Calculated properties

According to DFT (r2SCAN), a hydroxyl's H at interstitial H (charge -1; with two electrons trapped on metals) in low-density amorphous InGaZnO4 (4.75 g/cm³) (remark: such values missed their lab check, which had only other elements; a learned potential made the glass; some sites may ionize in a larger cell; some sites include a lasting rearrangement of the glass; most sites are probably less stable than at charge +1) has a ²H C_Q magnitude (mean of 32 sites) of 0.255 MHz, a minimum magnitude of the ²H quadrupolar coupling constant C_Q over 32 sites of 0.161 MHz, a maximum magnitude of the ²H quadrupolar coupling constant C_Q over 32 sites of 0.319 MHz, a 1σ variation over 32 sites in the unsigned ²H NMR quadrupolar coupling C_Q of 0.048 MHz, a mean magnitude of the ²H quadrupolar coupling constant C_Q over the 4 sites whose O is bonded to 2 In and 1 Zn of 0.291 MHz and a mean magnitude of the ²H quadrupolar coupling constant C_Q over the 6 sites whose O is bonded to 1 In and 1 Ga of 0.221 MHz.